First-principles data

Crystal	Space group	Functional	DD-r2SCANH minimum direct gap minus fundamental gap [eV]
Ag3ScCl6	R-3	DD-r²SCANH with spin-orbit coupling	0.08